{"compound": "La2Pt3Pd3", "space_group": "No. 115", "system": "+2% equibiaxial strain in (100), other strain components zero", "method": "PBEsol", "computed bandgap [eV]": 0.00}
{"compound": "AuAgMg2", "space_group": "Fm-3m", "method": "PBEsol", "compression modulus [GPa]": 84}
{"compound": "YInSc2Al2N6", "space_group": "No. 5", "system": "-0.8% axial strain in the [010] direction", "method": "PBE", "E(ε) − E(0) [meV/atom]": 0.806, "uniaxial stress (tension positive) [GPa]": -2.573}
{"compound": "Mo4FeCoB4", "space_group": "No. 83", "system": "-2% equibiaxial strain in (110)", "method": "LDA", "electronic density of states near the Fermi level (within about 0.2 eV) [states/eV per atom]": 0.587, "degree of spin polarisation around E_F [%]": -10.23, "largest on-site spin moment [μ_B]": 1.951}